1. Si in Fd-3m, cubic, Ca_i at the 30° Shockley partial, Burgers vector 1/6⟨112⟩, line along ⟨110⟩, glide plane (111), core structure: glide set, with its core atoms paired along the line, one defect per 15.4 Å of line: r²SCAN distance from Ca to its nearest atom (in the bulk, charge +2) 2.58 Å, Löwdin charge of Ca (in the bulk, charge +2) 1.78 e